Calculated properties

optB88-vdW//rev-vdW-DF2 predicts that the reaction Ru(cyclo[C(CH(CH2)(CH3))CHCHC(CH3)CHCH])* → Ru* + cyclo[C(CH(CH2)(CH3))CHCHC(CH3)CHCH]* on Ru(10-15) (remark: the same calculation in rev-vdW-DF2 missed its lab check; the barrier may be far too high, as the path may not begin at the reactant's lowest pose) has a forward barrier Ea,fwd, referenced to the adsorbed reactant of 1.02 eV.